DFT results

| Crystal | System | Method | Remark | Result |
|---|---|---|---|---|
| clean Rh(111) | ordered monolayer of the carboxylic acid C11H5F17O2 (R-COOH → RCOO* + ½ H2, R = 1H,1H,2H,2H-perfluorodecyl), areal density 2.68 nm⁻², 1-molecule supercell | r2SCAN+rVV10 on rev-vdW-DF2 geometries | this kind of calculation missed its lab check; such changes were mostly too negative | work function shift ΔΦ on coating -0.81 eV |
| (101)-oriented α-cristobalite SiO₂ with 4.9 single surface silanol groups per square nanometer | etch step (*CH2)(*O)2SiF + CH3F(g) → (*CH2)(*O)SiF2 + *OCH3 (CH3F breaking the Si-O back bond; CH2 in place of one of the site's O neighbours), A_cell = 1.63 nm² | HSE06-D3(BJ)//r2SCAN+rVV10 | r2SCAN+rVV10 missed its lab check on barriers; a lower path may exist | activation barrier relative to the adsorbed reactants 3.62 eV; transition-state energy minus the sum of the isolated reactant energies 3.22 eV; Ea,rev 2.27 eV |